Calculated properties

crystal & symmetry & case & observed & functional & remark & computed band gap [eV] \\
\hline
rhombohedral Tl₄MnSnF₁₂ & R3̄m, No. 166 & under an applied pressure of 6 GPa & - & PBEsol+U & - & 1.48 \\
orthorhombic MgZn₄S₄Se & Imm2, No. 44 & - & - & HSE06 & - & 3.23 \\
Ag4Ge2S4TeSe & Cm & +2% biaxial strain in the (001) plane & - & evGW0@r2SCAN & - & 1.38 \\
hexagonal HfPdSb & P6̄2m, No. 189 & (0001) in-plane biaxial strain of -0.5% & - & HSE06 & - & 0.00 \\
Nb5MoSn2 & P-4m2 & -3% biaxial strain in the (001) plane, other dimensions held & - & WC & - & 0.00 \\
cubic TiCoCuNi & F4̄3m, No. 216 & - & - & HSE06 & - & 0.00 \\
C7H3ClN2O2 & P-1 & -1.6% uniaxial strain along [010] & - & rVV10 & - & 2.49 \\
In7Te & Fm-3m & +1.5% uniaxial strain along [110], other dimensions held & - & HSE06 & - & 0.00 \\
tetragonal Mg₆InAl & P4/mmm, No. 123 & - & - & mBEEF & - & 0.00 \\
L12 Fe3Al & Pm-3m & - & Fe3Al (Fm-3m): band gap 0 eV (metallic, no gap) & HSE06 & - & 0.00 \\
tetragonal Ba₂Fe₂OSe₂Br₂ & I4/mmm, No. 139 & - & - & HSE06 & doubtful & 0.98 \\
tetragonal BaSrSnS₄ & I4mm, No. 107 & - & - & B3PW91 & - & 1.51 \\
monoclinic SnBi₄S₇ & Cm, No. 8 & -1.5% uniaxial strain parallel to [100] & - & WC & - & 0.46 \\
Li4HF3 & Pm-3m & - & - & GW (G0W0@r2SCAN) & - & 11.21 \\
tetragonal VCu₈ & I4/mmm, No. 139 & fixed VRh₈ cell & - & PBEsol+DMFT & - & 0.00 \\
Y2TiFe3Ge4 & C222 & - & - & PBEsol & - & 0.00 \\
orthorhombic AsNO & I2₁2₁2₁, No. 24 & fixed PNO cell & - & DD-r2SCANH & - & 5.47 \\
rhombohedral RaPtCl₆ & R3̄m, No. 166 & - & - & HSE06 & - & 3.03 \\
tetragonal Mg₄Bi₂N & I4/mmm, No. 139 & - & - & HSE03 & - & 0.00 \\
cubic Mg₂Si & Fm3̄m, No. 225 & +0.8% uniaxial strain parallel to [111] & unstrained Mg2Si (cubic, Fm-3m): band gap 0.77 eV & GW (G0W0@PBE) & - & 0.57 \\
tetragonal Cs₂InCl₅ & P4/mmm, No. 123 & - & - & PBEsol & - & 2.90 \\
trigonal SrMnF₆ & P312, No. 149 & fixed CaMnF₆ cell & - & DD-RSH-CAM & - & 9.21 \\
hexagonal CoNiPt₂ & P6̄m2, No. 187 & fixed CoNiCu₂ cell & - & HSE06 & - & 0.00 \\
tetragonal Na₂TeO₄ & I4/mmm, No. 139 & - & - & HSE06 & - & 2.78 \\
monoclinic Ga₈Si₃GeO₄ & C2, No. 5 & (100) in-plane biaxial strain of -3% & - & optPBE-vdW & - & 0.00 \\
orthorhombic Au₈In₂SnPbSb₄ & Cmmm, No. 65 & - & - & r2SCAN+SOC & - & 0.00 \\
trigonal TiSnPtS₆ & P3̄1c, No. 163 & - & - & HSE06 & - & 1.47 \\
rutile MgF₂ & P4₂/mnm, No. 136 & (110) plane strained biaxially by +3%, remaining dimensions unchanged & unstrained MgF2 (P42/mnm): band gap 12.0 eV & PBEsol & - & 6.49 \\
rhombohedral Ag₆AsPS₆ & R3, No. 146 & under an applied pressure of 1 GPa & - & HSE06@PBE & - & 1.86 \\
tetragonal HfS₂ & P4₂/nmc, No. 137 & - & HfS2 (P-3m1): band gap 1.9 eV & HISS & - & 1.83 \\
tetragonal Gd₃AlO & P4̄m2, No. 115 & - & - & HSE12s & - & 0.00 \\
hexagonal SnO₂ & P6₃/mmc, No. 194 & - & SnO2 (rutile, P42/mnm): band gap 3.7 eV & HSE06@PBE & - & 3.52 \\